Simulation summary

According to r²SCAN+rVV10, the reaction RuCp2 → C10H9Ru* + H* (by C-H scission, with the H going to the surface's O; RuCp2 = bis(cyclopentadienyl)ruthenium) on W(110), with half a layer of O in threefold hollows (2×1) (1.13 nm² cell) has a net Bader charge of the reacting W atom at the TS of 0.35 e, a net Bader charge of the reacting O atom at the TS of -1.17 e, a net Bader charge of the reacting C atom at the TS of -0.37 e and a net Bader charge of the reacting H atom at the TS of 0.16 e.